Computed values

1. La3RhSn5 (P-62m): DFT (r2SCAN) states at the Fermi level 0.73 per eV per atom
2. RbKCuF6 (P312): DFT (r2SCAN) magnetisation 0.068 T
3. C18H24CuN12O10V2 (P-1): r²SCAN+rVV10 electrons per atom (filled shells, Cu 3d) 9.3, band centre from the valence band top (filled shells, Cu 3d) -2.10 eV, electrons per atom (filled shells, V 3d) 3.0, band centre from the valence band top (filled shells, V 3d) -3.67 eV, electrons per atom (filled shells, C 2p) 2.7, band centre from the valence band top (filled shells, C 2p) -5.46 eV
4. Fe3AlGe (R-3m): DFT (r2SCAN) volume 13.7 Å³ per atom
5. LaAu2AlSn (P4/nmm): DFT (r2SCAN) electrons per atom (filled shells, Al 3p) 2.3, band centre from the Fermi level (filled shells, Al 3p) -3.16 eV, electrons per atom (filled shells, Sn 5s) 1.5, band centre from the Fermi level (filled shells, Sn 5s) -7.78 eV, electrons per atom (filled shells, Sn 5p) 3.0, band centre from the Fermi level (filled shells, Sn 5p) -3.11 eV
6. Cs3Mn4P12O36 (Cm): r²SCAN+U shifted to the HSE06 gap refractive index at 589 nm (perpendicular to the bc plane) 1.59, refractive index at 589 nm (along b) 1.60, refractive index at 589 nm (along c) 2.10
7. LaRhBi2 (P4/nmm): r²SCAN+rVV10 reflectance (450 nm) 45 %, reflectance (550 nm) 45 %, reflectance (633 nm) 50 %, reflectance (650 nm) 52 %
8. GeSbSe (Pnna): r²SCAN+rVV10 bulk modulus 24 GPa
9. PdSbAs (P213): DFT (r2SCAN) elastic constant (C11) 203 GPa, elastic constant (C12) 59.9 GPa, elastic constant (C44) 35.3 GPa
10. CaY4 (I4/m): DFT (r2SCAN) mean Bader basin volume (Ca) 18.3 Å³, mean Bader basin volume (Y) 38.6 Å³
11. RbSr(BH4)3 (Pna21): r²SCAN shifted to the HSE06 gap refractive index at 589 nm (along a) 1.59, refractive index at 589 nm (along b) 1.60, refractive index at 589 nm (along c) 1.59
12. LaYRhPd (Amm2): DFT (r2SCAN) reflectance (450 nm) 49 %, reflectance (550 nm) 53 %, reflectance (633 nm) 54 %, reflectance (650 nm) 54 %
13. YZr2Al2 (P4/mbm): DFT (r2SCAN) interband ε2 (0.5 eV) 55, interband ε2 (0.75 eV) 24, interband ε2 (1 eV) 26, interband ε2 (1.25 eV) 20, interband ε2 (1.5 eV) 15, interband ε2 (2 eV) 12
14. DyPdGa (Pnma): DFT (r2SCAN) volume 19.4 Å³ per atom
15. CaMoF6 (C2/m): r²SCAN+U Neel temperature 0.88 K, mean field temperature 1.2 K, Curie Weiss temperature -1.2 K, magnon bandwidth 0.35 meV, fastest magnon speed 0.18 km/s, slowest magnon speed 0.13 km/s
16. LaAuBi2 (I4/mmm): r²SCAN+rVV10 mean interband ε2 from 800 to 2500 nm 29
17. YAu5 (F-43m): DFT (r2SCAN) unscreened plasma energy of free electrons 3.65 eV, plasmonic quality −ε1/ε2 at 633 nm 0.14, sunlight absorbed by an opaque piece 38 %, daylight through a 10 nm film 22 %, mean interband ε2 from 800 to 2500 nm 39
18. Ti2Zn2Sn (Cmmm): DFT (r2SCAN) volume 16.5 Å³ per atom
19. BiSc2RuO8 (Cmmm): DFT (r2SCAN) elastic constant (C11) 379 GPa, elastic constant (C12) 24.1 GPa, elastic constant (C13) 124 GPa, elastic constant (C22) 329 GPa, elastic constant (C23) 122 GPa, elastic constant (C33) 380 GPa
20. C5H6ClN3O2 (P-1): r²SCAN+rVV10 elastic constant (C11) 22.9 GPa, elastic constant (C12) 8.0 GPa, elastic constant (C13) 4.4 GPa, elastic constant (C22) 32.7 GPa, elastic constant (C23) 11.0 GPa, elastic constant (C33) 43.2 GPa
21. Eu3BiV4O16 (C222): DFT (r2SCAN) sizes of spin moments (with spin-orbit coupling, Eu) 5.91 μB, net spin moment (with spin-orbit coupling) 17.93 μB per formula unit
22. KCeP4O12 (P21): hybrid DFT (HSE06) sizes of the largest moments within atomic spheres (Ce) 0.95 μB
23. Sc4IrGa3 (Pmm2): DFT (r2SCAN) resistivity times mean free path along worst axis 69.3 ×10⁻¹⁶ Ω m²
24. MgAl8 (I4/mmm): DFT (r2SCAN) unscreened plasma energy of free electrons 10.41 eV, lowest plasmon 15.47 eV, plasmonic quality −ε1/ε2 at 633 nm 1.7, sunlight absorbed by an opaque piece 10 %, daylight through a 10 nm film 8 %, width of hyperbolic range 0.00 eV
25. AuGaCl5 (C2/c): r²SCAN+rVV10 mean Bader basin volume (Au) 22.4 Å³, mean Bader basin volume (Ga) 11.2 Å³, mean Bader basin volume (Cl) 30.2 Å³
26. K3TaO4 (I-42m): DFT (r2SCAN) calculated least direct gap 4.03 eV, calculated band gap with spin-orbit coupling 3.98 eV
27. MgPd5Pt6 (Immm): DFT (r2SCAN) mean Bader charge (Mg) 1.65 e, mean Bader charge (Pd) 0.05 e, mean Bader charge (Pt) -0.31 e
28. ScCu2In (P63/mmc): DFT (r2SCAN) reflectance (450 nm) 50 %, reflectance (550 nm) 51 %, reflectance (633 nm) 51 %, reflectance (650 nm) 52 %
29. C16H12Cl2O2S (P-1): r²SCAN+rVV10 shifted to the HSE06 gap refractive index at long wavelengths 1.90, electronic permittivity 3.61, refractive index at 589 nm 2.00, birefringence at long wavelengths 0.584, birefringence at 589 nm 0.748, Abbe number 10
30. Eu2Cu(SO4)2(OH)4 (P21/c): r²SCAN+U net magnetic moment 0.62 μB per atom
31. Y2Fe3Rh2B4 (Fmmm): DFT (r2SCAN) net magnetic moment 0.00 μB per atom
32. CoNiSn6 (C2/m): DFT (r2SCAN) absorption of a small sphere in water (400 to 700 nm) 12 μm²/μm³, absorption of a small sphere in water (700 to 1350 nm) 3.2 μm²/μm³